{"formula": "ferroelectric lithium metaniobate", "sg": "R3c", "case": "chromium at the niobium position (Cr_Nb)", "xc": "DD-RSH-CAM", "remark": "a charge may not be stable; this method missed its lab check on levels", "emission FWHM at room temperature for electron capture in charge state -1 [eV]": 0.94}
{"formula": "rhombohedral IGZO (ZnInGaO4)", "sg": "R3m", "case": "magnesium at the indium position (Mg_In)", "xc": "DD-RSH-CAM", "remark": "a charge may not be stable; this method missed its lab check on levels", "emission FWHM at room temperature for electron capture in charge state 0 [eV]": 0.72}
{"formula": "monoclinic ordered Sc0.125Al0.875N", "sg": "Cm", "case": "magnesium at the scandium position (Mg_Sc), alloy with an ordered atomic arrangement", "xc": "DD-RSH-CAM", "remark": "a lower state may be missing; this method missed its lab check on levels", "emission FWHM at room temperature for electron capture in charge state 0 [eV]": 0.64}
{"formula": "sinoite (disilicon dinitride oxide)", "case": "sodium at the silicon position (Na_Si)", "xc": "DD-RSH-CAM", "emission FWHM at room temperature for electron capture in charge state -2 [eV]": 0.84}
{"formula": "B4 zinc monoxide", "case": "phosphorus at the oxygen position (P_O)", "xc": "HSE06", "remark": "not checked against measurements", "emission FWHM at room temperature for hole capture in charge state -1 [eV]": 0.47}
{"formula": "α-quartz silicon(IV) oxide", "sg": "P3221", "case": "copper at the silicon position (Cu_Si)", "xc": "DD-RSH-CAM", "remark": "this method missed its lab check on levels", "emission FWHM at room temperature for hole capture in charge state -2 [eV]": 0.87}
{"formula": "beta-carborundum", "case": "rhodium at the silicon position (Rh_Si)", "xc": "HSE06", "remark": "a lower state may be missing", "emission FWHM at room temperature for hole capture in charge state 0 [eV]": 0.38}
{"formula": "InAl7N8", "sg": "Cm", "case": "Fe on Al's site, an ordered alloy, on the 2a site with 4 N neighbours at a mean 1.91 Å", "xc": "DD-RSH-CAM", "remark": "this method missed its lab check on levels", "emission FWHM at room temperature for hole capture in charge state -1 [eV]": 0.62}
{"formula": "tetragonal PbTiO3", "sg": "P4mm", "case": "Zr on Pb's site", "xc": "DD-RSH-CAM", "emission FWHM at room temperature for hole capture in charge state +1 [eV]": 0.72}
{"formula": "alpha-aluminum(III) oxide", "sg": "R-3c", "case": "palladium at the aluminum position (Pd_Al)", "xc": "DD-RSH-CAM", "emission FWHM at room temperature for electron capture in charge state 0 [eV]": 0.94}
{"formula": "rutile GeO2", "sg": "P42/mnm", "case": "Ti on Ge's site", "xc": "DD-RSH-CAM", "remark": "this method missed its lab check on levels", "emission FWHM at room temperature for hole capture in charge state -1 [eV]": 0.72}
{"formula": "wurtzite AlN", "sg": "P63mc", "case": "interstitial Co", "xc": "HSE06", "remark": "a lower state may be missing; this method missed its lab check on levels", "emission FWHM at room temperature for electron capture in charge state +2 [eV]": 0.64}
{"formula": "zinc-blende gallium monoarsenide", "case": "gold at the gallium position (Au_Ga)", "xc": "HSE06", "emission FWHM at room temperature for hole capture in charge state -2 [eV]": 0.20}
{"formula": "B-ditantalum pentoxide", "sg": "C2/c", "case": "hydrogen at an interstitial site (H_i)", "xc": "DD-RSH-CAM", "remark": "a lower state may be missing; a charge may not be stable; not checked against measurements", "emission FWHM at room temperature for hole capture in charge state 0 [eV]": 0.68}
{"formula": "CuAu-I Ga0.5Al0.5As", "case": "carbon at the aluminum position (C_Al), alloy with an ordered atomic arrangement", "xc": "DD-RSH-CAM", "remark": "this method missed its lab check on levels", "emission FWHM at room temperature for hole capture in charge state 0 [eV]": 0.24}
{"formula": "beta-trisilicon tetranitride", "case": "lithium at the silicon position (Li_Si)", "xc": "DD-RSH-CAM", "emission FWHM at room temperature for electron capture in charge state -2 [eV]": 0.76}
{"formula": "LiNbO3-type lithium metatantalate", "case": "tungsten at the lithium position (W_Li)", "xc": "HSE06", "remark": "an unsure finite-size correction", "emission FWHM at room temperature for hole capture in charge state +4 [eV]": 0.77}
{"formula": "orthorhombic ordered Hf0.5Zr0.5O2", "sg": "Cmmm", "case": "iron at the hafnium position (Fe_Hf)", "xc": "HSE06", "remark": "this method missed its lab check on levels", "emission FWHM at room temperature for hole capture in charge state -2 [eV]": 0.69}
{"formula": "ferroelectric orthorhombic hafnium(IV) oxide", "case": "ruthenium at an interstitial site (Ru_i)", "xc": "DD-RSH-CAM", "remark": "a lower state may be missing; a charge may not be stable; this method missed its lab check on levels", "emission FWHM at room temperature for hole capture in charge state +1 [eV]": 0.86}
{"formula": "rutile TiO2", "sg": "P42/mnm", "case": "Si on Ti's site", "xc": "DD-RSH-CAM", "remark": "a charge may not be stable", "emission FWHM at room temperature for electron capture in charge state +1 [eV]": 0.79}
{"formula": "alpha-AlF3", "sg": "R-3c", "case": "Co on Al's site", "xc": "HSE06", "remark": "this method missed its lab check on levels", "emission FWHM at room temperature for electron capture in charge state 0 [eV]": 0.86}
{"formula": "monoclinic ordered Ga0.125Al0.875N", "sg": "Cm", "case": "ruthenium at an interstitial site (Ru_i), alloy with an ordered atomic arrangement", "xc": "DD-RSH-CAM", "remark": "a lower state may be missing; this method missed its lab check on levels", "emission FWHM at room temperature for hole capture in charge state +1 [eV]": 0.73}
{"formula": "B3 aluminum monophosphide", "case": "tin at the phosphorus position (Sn_P)", "xc": "HSE06", "remark": "not checked against measurements", "emission FWHM at room temperature for hole capture in charge state -1 [eV]": 0.32}
{"formula": "cubic Y2O3", "sg": "Ia-3", "case": "C on Y's site, on the 24d site with 6 O neighbours at a mean 2.28 Å", "xc": "HSE06", "remark": "a charge may not be stable; this method missed its lab check on levels", "emission FWHM at room temperature for hole capture in charge state -2 [eV]": 0.93}